Simulation summary

* AsCd2Sb3Si2 (C2): r²SCAN mean distance from Si to its 4 nearest neighbours 2.540 Å
* Ba2SiTe4 (P21/m): HSE06 mean distance from Si to its 4 nearest neighbours 2.500 Å